Computed values

With HSE06, we obtain for In-on-Hf substitutional defect near the amorphous HfO2/amorphous In2O3 heterointerface (distance to interface 1 = 0.4 Å, in a-HfO2, O coordination number 6) (remark: one site in one model; a metastable level; involves a charge at which the stack's own anions bond to each other; this method missed its lab check) a (+1/0) charge transition level above the a-In2O3 VBM of 1.87 eV, a thermodynamic transition level (+1/0), energy below the conduction band minimum of amorphous In2O3 of 0.17 eV, a (+1/0) charge transition level above the a-HfO2 VBM of 2.16 eV and a thermodynamic transition level (+1/0), energy below the conduction band minimum of amorphous HfO2 of 3.39 eV.